Computed values

## amorphous InGaZnO4 (cooled at 270 K/ps), O atom (bonded to 1 In, 1 Ga and 2 Zn; 3.61 Å from the defect) at interstitial H (charge +1; as a hydroxyl; nearest metals Ga at 2.5 Å, Ga at 2.6 Å, Ga at 2.7 Å, In at 2.8 Å and Zn at 2.8 Å)
r²SCAN results
remark: such values missed their lab check; a learned potential made the glass
quadrupole coupling C_Q of ¹⁷O: 2.24 MHz
field-gradient asymmetry η: 0.57

## amorphous indium zinc oxide with an atomic In:Zn ratio of 1:3, O atom (bonded to 3 In and 2 Zn at 2.07 to 2.57 Å), melt-quench model no. 1, without defects
HSE06 on r2SCAN geometries results
remark: such values missed their lab check; a learned potential made the glass; the sign means little, as η is near 1
quadrupole coupling C_Q of ¹⁷O: 2.01 MHz

## gas-phase reaction P(vinyl)Cl2 → PCl2 + vinyl
a collision-limit estimate on ωB97M(2)//PBE0-D3(BJ) results
remark: not checked against measurements
log10 of an upper bound on the high-pressure rate constant in s⁻¹ (200 °C): -17.8
log10 of an upper bound on the high-pressure rate constant in s⁻¹ (300 °C): -11.3
log10 of an upper bound on the high-pressure rate constant in s⁻¹ (400 °C): -6.8

## CaGe2 [P63mc], r2SCAN structure
PBEsol + Boltzmann transport with a constant mean free path results
remark: not checked against measurements
transverse orbital magnetoresistance Δρ/ρ (averaged over three axes, with field times mean free path at 100 T nm): 1.9 %
transverse orbital magnetoresistance Δρ/ρ (averaged over three axes, with field times mean free path at 1000 T nm): 89 %
longitudinal orbital magnetoresistance Δρ/ρ (averaged over three axes, with field times mean free path at 100 T nm): 0.55 %
longitudinal orbital magnetoresistance Δρ/ρ (averaged over three axes, with field times mean free path at 1000 T nm): 15 %

## SiOₓ glass (x = 1.75, simulated as Si40O70), one H2O molecule
transition-state theory on r2SCAN+rVV10 results
remark: not checked against measurements; the glass is a bond-switching model; may hold only below about 10^3 Pa; uncertain by an order of magnitude or more; a real film may be far more permeable
log10 of the permeability in mol/(m s Pa) (dilute gas, 25 °C, median over 5 cells): -21.4

## surface reaction IrF6* → IrF5* + F* on the Si-terminated IrSi(011) surface (axes b < a < c)
optB88-vdW//rev-vdW-DF2 results
remark: the same calculation in rev-vdW-DF2 missed its lab check; it probably has a faster way to split; the saddle is mainly another motion than the bond's breaking
activation barrier from the adsorbed reactant: 0.15 eV
energy of the transition state relative to the gas-phase reactant: -4.45 eV

## amorphous oxide with a metal composition of In:Ga:Zn = 10:1:1, O atom (bonded to 3 In and 1 Zn; 3.74 Å from the defect) at interstitial H (charge -1; as a hydroxyl; nearest metals Zn at 2.5 Å, In at 2.6 Å, In at 2.6 Å, In at 3.0 Å and In at 3.3 Å)
HSE06 on r2SCAN geometries results
remark: such values missed their lab check; a learned potential made the glass; it may ionize in a larger cell; metals trap two of the electrons, and in HSE06 such forms are almost never as stable as charge +1
quadrupole coupling C_Q of ¹⁷O: -2.98 MHz

## perovskite (SrTiO3)_4 containing 3 substitutional Ba at Sr positions, lowest arrangement found, (111) film at 0% biaxial strain, space group Pm, pseudocubic axes a ≤ b ≤ c
GGA-PBEsol results
remark: not checked against measurements; for one orientation of the dopants; the cell is polar, so this may be a frozen ferroelectric's response; omits the quantum motion that keeps real SrTiO3 non-polar; includes local shifts around the defects
ionic polarization from formal charges: 21.0 μC/cm²

## monoclinic HfO2 in P21/c symmetry with an Zr fraction of 50% on the cation sites, dopants occupying neighbouring cation planes in turn, the planes normal to c of the polar phase, Hf16Zr16O64 supercell, zero stress
r2SCAN+rVV10 results
shortest edge of the pseudocubic cell: 5.108 Å
middle edge of the pseudocubic cell: 5.209 Å
longest edge of the pseudocubic cell: 5.274 Å

## two-atom system of uncharged Nb and Os in free space, lowest electronic state found, interaction energy divided by the bare nuclear Coulomb repulsion
scalar-relativistic r2SCAN results
remark: not checked against measurements
screening function (0.8 Å apart): 0.0113
screening function (0.9 Å apart): 0.00753
screening function (1 Å apart): 0.00496

## electron-induced dipolar dissociation of gaseous ZrH2Cl into H⁻ and ZrHCl⁺
CCSD(T)//ωB97X-D3(BJ) results
remark: not checked against measurements; a structure keeps a stray imaginary mode
thermochemical threshold energy at 0 K: 9.47 eV

## As2Se3 (amorphous), reaction As-As + H2O → As-OH + H-As of one molecule with one As-As bond, for the bond with the lowest-lying transition state identified
rev-vdW-DF2 on r2SCAN+rVV10 geometries results
remark: barely checked against measurements; a learned potential made the glass; probably about 0.2 eV too low, to judge by coupled cluster on molecules; a higher saddle may lie on the way
activation barrier (from the molecule's lowest state beside the bond): 1.19 eV

## gaseous W(OMe)2, name: dimethoxotungsten
r2SCAN-D4//ωB97X-D3(BJ) results
remark: not checked against measurements; a ground state's spin is unsure
vertical ionization energy: 6.14 eV
adiabatic ionization energy: 6.11 eV

## rhombohedral lithium niobate [No. 161], LiNbO3-type phase, stretched in the [10-1-1] direction under uniaxial stress conditions
r²SCAN results
true tensile stress (at 11.2% tensile strain): 7.63 GPa
true tensile stress (at 12.5% tensile strain): 7.10 GPa

## tetragonal tungsten disilicide [No. 139], vacancy-mediated Na diffusion, Si sublattice, paired with V_Si, rich limits at the elemental references or the onset of spontaneous vacancy formation, other compounds not considered
RPBE on r2SCAN geometries results
remark: the same calculation in r2SCAN missed its lab check; may not be converged with the cell's size; diffusion in real samples may be far faster
activation energy of diffusion with equilibrium vacancies (W-rich): 2.27 eV
activation energy of diffusion with equilibrium vacancies (Si-rich): 2.73 eV

## wz-ZnO with a cation-site Mg concentration of 33.3%, fully relaxed, single Zn32Mg16O48 SQS
r2SCAN+rVV10 results
remark: not checked against measurements
lattice constant a: 3.239 Å
lattice constant c: 5.157 Å

## α-cristobalite SiO2(101) with 4.9 single silanols per nm², O atom (in H5HfO3Si; bonded to Si and Hf) of the adsorbed product of the step Hf-O-H* + SiH3(NiPr2) → Hf-O-SiH3* + HNiPr2 (earlier: HfCl4 binds at O-H and loses Cl as HCl, then H2O replaces the grafted group's Cl with OH, releasing HCl (three times)), coverage 0.61 per nm²
PBEsol ΔSCF on r2SCAN+rVV10 geometries results
remark: not checked against measurements; the product may have lower forms
core-level O 1s binding-energy shift (relative to O bonded to 2 H in gaseous H2O): -2.69 eV

## a free-standing (-111) film of 5 cation layers cut from monoclinic (P21/c) Hf0.5Zr0.5O2, Hf and Zr in alternate planes, with 4 H2O taken up on each face per 44 Å² cell
r2SCAN+rVV10 results
remark: not checked against measurements; some molecules are loosely bound and turn easily; sensitive to the arrangement of H
mean bond length of OH bound to 2 cations (at the face with the lower vacuum level): 2.17 Å
mean Bader charge of OH bound to 2 cations (at the face with the lower vacuum level): -0.69 e
mean Bader charge of H2O bound to no cations (at the face with the lower vacuum level): -0.01 e
mean bond length of H2O bound to 1 cation (at the face with the lower vacuum level): 2.33 Å
mean Bader charge of H2O bound to 1 cation (at the face with the lower vacuum level): 0.01 e

## MoO2Br2···SiH(NH2)3 reactant complex on the gas-phase pathway to MoH(O)2Br + SiBr(NH2)3, singlet; second reactant: a molecular model of a hydride on nitride; surface modeled: silicon nitride
PW6B95-D3(BJ)//ωB97X-D3(BJ) results
remark: not checked against measurements
enthalpy at 298 K relative to the separated reactants: -63.3 kJ/mol

## C solute at the Σ3 (111)[1-10] STGB in fcc Cu, one solute per 0.66 nm² of boundary area
r²SCAN results
remark: not checked against measurements
free-surface segregation energy from an interstitial site in bulk Cu (negative if bound) (solute at its most stable site on either fracture surface): -0.30 eV

## structurally rearranged NH2- and NH-functionalized amorphous Si3N4 that has adsorbed 5.2 HF molecules per square nanometer, 1.16 nm² surface cell
r2SCAN+rVV10 results
remark: a rebuilt layer, which a real surface needn't reach; from a provisional projection; one patch of a glass that a learned potential made
mean ICOHP of the intact back bonds to N before the modification (surface Si bonded to 1 F of the added atoms): -8.15 eV
mean ICOHP of the intact back bonds to N after the modification (surface Si bonded to 1 F of the added atoms): -8.43 eV

## Gd-doped tetragonal (P42/nmc) HfO2 with Gd on 6.25% of cation sites and compensating vacancies on 1.56% of O sites, epitaxial constraint: polar phase (111), biaxial strain +3%, orientation of lowest energy for this phase, 1 SQS, Hf30Gd2O63
r2SCAN+rVV10 results
remark: this method missed its lab check; the tetragonal cell is distorted, and is tetragonal only on average
mean static permittivity (at fixed strain): 27.5
static permittivity normal to the film (at fixed strain, with its fourfold axis at about 55° to the film's normal): 22.8
lowest principal static permittivity (at fixed strain): 19.2
middle principal static permittivity (at fixed strain): 27.3
highest principal static permittivity (at fixed strain): 36.1

## polar orthorhombic (Pca21) ZrO2 with Al on 3.12% of the cation sites, Sc on 3.12% of the cation sites and compensating vacancies on 1.56% of the O sites, stress-free, one quasi-random Zr30AlScO63 cell, uniform polarization reversal with oxygen crossing the cation planes, through Pbcm
HSE06 on r2SCAN+rVV10 geometries results
computed band gap (at the transition state): 4.99 eV

## hydroxylated monoclinic ZrO2(-111) surface (4.5 bridging OH/nm²), N atom (in C9H17N2O3Zr; bonded to 2 C and Zr, and to Zr of the surface; one of 2 alike) of the adsorbed product of the step O-Zr(C5H5)(NMe2)2* + O3 → O-Zr(NMe2)2(C5H5O3)* (earlier: ZrCp(NMe2)3 binds at O-H and loses NMe2 as HNMe2), at a coverage of 0.75/nm²
PBEsol ΔSCF on r2SCAN+rVV10 geometries results
remark: its lab check passed, but had no case like this; the product may have lower forms
core-level N 1s binding energy (from the vacuum level of the adsorbate-free surface, calibrated to one measured line): 402.74 eV

## amorphous oxide with a metal composition of In:Ga:Zn = 2:2:1, O atom (bonded to 2 In and 1 Ga; 2.67 Å from the defect) at interstitial H (charge -1; as H on metal; nearest metals Ga at 1.5 Å, Ga at 2.5 Å, In at 2.6 Å, In at 3.0 Å and In at 3.1 Å)
r²SCAN results
remark: such values missed their lab check; a learned potential made the glass; usually not the lowest form at this charge; includes a lasting rearrangement of the glass
quadrupole coupling C_Q of ¹⁷O: 4.73 MHz
field-gradient asymmetry η: 0.47

## CH2C(C)CHO adsorbed on Ru(10-15)
rev-vdW-DF2 results
shortest bond from adsorbate C to surface Ru: 2.01 Å
shortest bond from adsorbate O to surface Ru: 2.12 Å
longest C-C bond length within the adsorbate: 1.47 Å
C-H bond length within the adsorbate: 1.10 Å
C-O bond length within the adsorbate: 1.31 Å

## cation-codoped polar orthorhombic ZrO2 containing Zn (3.12% of cation sites) and W (3.12% of cation sites), fully relaxed, single Zr30ZnWO64 SQS
r2SCAN+rVV10 results
volume per cation site: 33.77 Å³
mean polar displacement of the anions from their fluorite sites: 0.280 Å

## scission of surface-bound Al(C2H5)2Cl into surface-bound Al(C2H5)Cl and C2H5 on the Al/Ni termination of NiAl(110)
harmonic transition-state theory on rev-vdW-DF2 results
remark: this method missed its lab check on barriers
log10 of the forward rate constant in s⁻¹ (200 °C): 9.5
log10 of the forward rate constant in s⁻¹ (300 °C): 9.9
log10 of the forward rate constant in s⁻¹ (400 °C): 10.3
log10 of the backward rate constant in s⁻¹ (300 °C, per site at unit coverages): 10.2
log10 of the reaction probability per collision from the gas (300 °C): 0.0

## isolated Co adatom on Mo(110) with 25% Si in the top layer
GGA-PBEsol results
remark: not checked against measurements; functionals disagree on its spin; the added element's arrangement is assumed
hopping diffusion barrier in the easiest direction: 0.787 eV
barrier for exchange with a surface atom: 0.647 eV

## anatase TiO2, (001) film at -3% biaxial strain, space group I41/amd
HSE06 on r2SCAN+rVV10 geometries results
remark: not checked against measurements
computed band gap: 4.03 eV

## hexagonal silicon carbide [No. 186], Si PKA, single 24.8 eV recoil event, 4H structure, one of the nonequivalent lattice sites, 4-fold coordinated by C, 192-atom simulation cell, T = 0 K, initial velocity along [0 1 -1 0.21] at 68° to a nearest-neighbor direction, aimed 1.7 Å wide of the Si atom 2.6 Å ahead
RPBE on r2SCAN geometries results
remark: not checked against measurements
energy stored in the relaxed damage: 13.93 eV

## gaseous RuCpCl(CO), name: carbonylchloro(cyclopentadienyl)ruthenium
binary-encounter-Bethe (BEB) theory on Hartree-Fock orbitals with an ωB97M-V threshold results
remark: not checked against measurements; Hartree-Fock's electronic state may differ from DFT's
total electron-impact ionization cross section at 10 eV: 0.321 Å²
total electron-impact ionization cross section at 12 eV: 1.21 Å²
total electron-impact ionization cross section at 15 eV: 3.31 Å²
total electron-impact ionization cross section at 20 eV: 7.30 Å²
total electron-impact ionization cross section at 30 eV: 13.6 Å²
total electron-impact ionization cross section at 50 eV: 19.2 Å²